First-principles data

GeMo2N4 in R3m
functional: r2SCAN meta-GGA
D_calc: 7.06 g/cc
decomposition energy ΔE_d (compound minus competing phases): 77 meV/atom
atomisation energy per atom: 5.25 eV atom⁻¹
total density of states (TDOS) at E_F: 0.26 per eV per atom

Au2Mn3Ca in P6/mmm
functional: r2SCAN meta-GGA
D_calc: 8.47 g/cc
decomposition energy ΔE_d (compound minus competing phases): 122 meV/atom
atomisation energy per atom: 3.44 eV atom⁻¹
total density of states (TDOS) at E_F: 0.51 per eV per atom

Zr3N4 in Pnma
functional: r2SCAN meta-GGA
D_calc: 6.30 g/cc
decomposition energy ΔE_d (compound minus competing phases): -28 meV/atom
atomisation energy per atom: 6.98 eV atom⁻¹
observed: Zr3N4 (cubic (c-Zr3N4), I-43d): density = 7.15 g/cm³

BiScO2 in R-3m
functional: r2SCAN+rVV10
D_calc: 7.98 g/cc
decomposition energy ΔE_d (compound minus competing phases): 339 meV/atom
atomisation energy per atom: 5.50 eV atom⁻¹
total density of states (TDOS) at E_F: 0.24 per eV per atom